crystal, symmetry, method, volume [Å3/atom]
Al1 Au1 Cd1 Se4, R3m, DFT (PBE), 26